First-principles data

ωB97M-V/SMD//B3LYP-D4 gives the third transition state in the aqueous cleavage of the Si-O bond of SiH(OH)2-OSiH3 (a cluster model of hydrogen silsesquioxane) by HF with H3O⁺ (3 further explicit waters, etchant at 1 mol/L, its parts already together, associative path; at this point: Si-O breaks) a Si-O WBO (bond to leaving group) of 0.22, a net atomic charge of the silicon centre from intrinsic atomic orbitals of 1.70 e and a net atomic charge of the leaving O from IAO population analysis of -0.88 e.
r2SCAN+rVV10 gives the reaction H* + H* → H2(g) (recombinative desorption) at the two atoms of one dimer (Si-H and Si-H) on otherwise clean Si(001)-2x1 strained in plane by +3.0% (periodic surface cell, 2.51 nm²) (remark: this method missed its lab check on barriers) an E_a of 2.49 eV and an E_a,rev (from adsorbed products) of 0.37 eV.
r2SCAN+rVV10 gives Bi single atom on suspended monolayer h-BN with a single V_N defect (remark: this method missed its lab check) an E_sheet + E_free atom − E_sheet+atom at the most stable site of 3.34 eV, a saddle-point energy for passing through, measured from the free-atom limit of 4.58 eV, an adsorption energy at the most stable site relative to bulk Bi, negative if more stable than the bulk of -0.80 eV, a saddle-point energy for Bi permeation through the sheet, relative to bulk Bi of 7.13 eV, an energy at the global minimum site vs. adatom on the pristine sheet of -3.17 eV and a transition-state energy of through-layer migration, adatom on the pristine layer as reference of 4.76 eV.
ωB97X-D3(BJ) gives gaseous SiCl3(OtBu)⁻ (doublet, anion of: (tert-butoxy)trichlorosilane) a Si Hirshfeld charge of 0.23 e, a lowest Cl Hirshfeld atomic charge of -0.35 e, a maximum Hirshfeld atomic charge q_max(Cl) of -0.23 e, a Hirshfeld charge of the tert-butoxy group of -0.29 e, a Hirshfeld ρ_s(Si) of 0.52 and a lowest Hirshfeld atomic spin density among the Cl atoms of 0.06.
r2SCAN+rVV10 predicts that the reaction O-[C3H9Si]* + Hf(NMe2)4 → O-Hf(NMe2)3* + [C3H9Si]NMe2 (Hf(NMe2)4 = tetrakis(dimethylamido)hafnium) at a full inhibitor layer of (dimethylamino)trimethylsilane (bound by SiMe3(NMe2) + H* → SiC3H9* + C2H7N; 2.5 per nm²) on a-HfO2 slab with 6.7 surface OH per nm² (simulation cell cross-section 1.19 nm²) (remark: an unconfirmed saddle; one patch of a glass that a learned potential made; other bonds change too) has a QTAIM charge of the reacting O atom at the transition state of -1.53 e, a QTAIM charge of the reacting Si atom at the transition state of 2.95 e, a QTAIM charge of the reacting Hf atom at the transition state of 2.49 e and a QTAIM charge of the reacting N atom at the transition state of -1.28 e.
harmonic transition-state theory on rev-vdW-DF2 predicts that the dissociation of adsorbed Si2H6 into adsorbed SiH3SiH2 and H on Mo/Si-terminated tetragonal MoSi2(110) (remark: this method missed its lab check on barriers; an adsorbate has partly split; it probably has a faster way to split) has a base-10 logarithm of the forward reaction rate constant in s⁻¹ at 200 °C of 4.7, a base-10 logarithm of the forward reaction rate constant in s⁻¹ at 300 °C of 6.2, a base-10 logarithm of the forward reaction rate constant in s⁻¹ at 400 °C of 7.3 and a 300 °C reverse rate constant per site at unit coverages, log10(k/s⁻¹) of 2.8.
r2SCAN+rVV10 gives the CF3COOH adsorption complex on clean Cu(111) (adsorbed as the whole molecule, 1.14 per square nanometre) (remark: this method missed its lab check) an adsorption energy (negative if bound) of -0.59 eV.
r2SCAN+rVV10 predicts that monoclinic (P21/c) ZrO2 with Ce on 12.5% of the cation sites (stress-free, one quasi-random Zr28Ce4O64 cell) has a smallest pseudocubic lattice constant of 5.206 Å, a length of the middle pseudocubic axis of 5.225 Å and a longest cell edge in the pseudocubic setting of 5.391 Å.